DFT results

With HSE06, we obtain for KTlInTaSe4 (space group I222, no. 23) (remark: doubtful: it includes the strain energy of another functional's geometry) a mixing enthalpy with respect to I-42m KTl2TaSe4 and I-42m KIn2TaSe4 of -0.824 meV per atom.